First-principles data

(Al, Mo) co-doped rutile TiO$_2$ with 2 Al and 1 Mo on Ti sites in 8 formula units, lowest arrangement found, stress-free, space group Imm2, the ideal rutile cell's axes a ≤ b, single domain at 0 K and fixed strain
functional: PBEsol
remark: the same calculation in r2SCAN+rVV10 missed its lab check; the cell is polar, so this may be a frozen ferroelectric's response; undoped rutile TiO2 comes out much too soft
orientationally averaged static dielectric constant: 40.2
static κ along the a axis: 34.6
b-axis static dielectric constant: 34.6
total (ionic + electronic) dielectric constant in the c direction: 51.4

gas-phase DI process e⁻ + PtO(OH)$_2$ → 2e⁻ + PtO(OH)⁺ + OH
functional: PBE0-D3(BJ)//ωB97X-D3(BJ)
remark: not checked against measurements
thermochemical onset at 0 K: 12.10 eV

amorphous Al2O3 on β-Ga2O3(-201), Ga atom (bonded to 1 H at 1.75 Å and 3 O at 1.79 to 1.83 Å; bonded to the added H; 0.5 Å into the β-Ga2O3 from the interface) at an O vacancy with added H (charge +1; 1.0 Å into the β-Ga2O3 from the interface) in a stack
functional: r2SCAN ΔSCF on HSE06 geometries
remark: atoms' shifts narrowly missed their lab check; one small model of the interface; the glass has partly ordered
core-level Ga 2p binding-energy shift (relative to the mean line inside the β-Ga2O3 without the defect): 0.67 eV

monoclinic hafnium dioxide, arsenic on the hafnium site (AsHf), charge -1, no free-carrier scattering, 1e20 defects/cm³
functional: PBEsol (partly with r2SCAN force constants) + T-matrix and Boltzmann transport
remark: the same calculation in r2SCAN missed its lab check on dopants that give free carriers; the host's anharmonic force constants fit less well than usual
average inverse relaxation time for phonon-defect scattering at 1.5 THz (mass term only): 0.39 ns⁻¹
average inverse relaxation time for phonon-defect scattering at 2 THz (mass term only): 1.3 ns⁻¹
average inverse relaxation time for phonon-defect scattering at 3 THz (mass term only): 7.9 ns⁻¹
average inverse relaxation time for phonon-defect scattering at 4 THz (mass term only): 30 ns⁻¹
average inverse relaxation time for phonon-defect scattering at 6 THz (mass term only): 45 ns⁻¹
average inverse relaxation time for phonon-defect scattering at 8 THz (mass term only): 50 ns⁻¹

ZrSi2 (Cmcm), B on Si's site, the 4c Si site whose nearest neighbor is Si at 2.39 Å
functional: RPBE
remark: not checked against measurements
relative formation energy of B (most stable site = 0) under extreme Zr-rich conditions, at which a native defect forms at no energy cost: 0.00 eV
relative formation energy of B (most stable site = 0) under extreme Si-rich conditions, at which a native defect forms at no energy cost: 0.00 eV
formation energy relative to the most stable B site, at the midpoint of the chemical potential range: 0.00 eV

pristine Ru(0001), reaction butanal → C4H7O* + H* (by C-H scission), 1.01 nm² cell
functional: r2SCAN+rVV10
Bader charge of the reacting Ru atom at the transition state: 0.09 e
Bader charge of the reacting C atom at the transition state: -0.08 e
Bader charge of the reacting H atom at the transition state: -0.06 e

unpassivated, adsorbate-free Si(001) surface, 2×1, reaction SiHCl3(g) → SiCl3* + H* (dissociative adsorption) at the two atoms of one dimer (bare Ge and bare Ge), 2.36 nm² cell
functional: HSE06-D3(BJ)//r2SCAN+rVV10
remark: not checked against measurements
binding energy before reaction (negative if bound): -0.62 eV
reaction energy with the separated reactants as the zero of energy, to the product: -2.03 eV

molybdenum (Im-3m, cubic), substitutional Ge on the Mo site at the maximum of the generalized stacking fault energy (GSFE) curve for 1/2[11-1] slip on the (112) plane
functional: r2SCAN
Bader charge on Ge at the site closest to the fault plane: -0.62 e
shortest interatomic distance from Ge at the site adjacent to the fault plane (closest site): 2.661 angstrom
Bader charge of Ge far from the fault: -0.58 e
distance between Ge and its closest neighboring atom, far from the fault: 2.749 angstrom
defect relaxation volume away from the fault, in the bulk-like region: -1.5 Å^3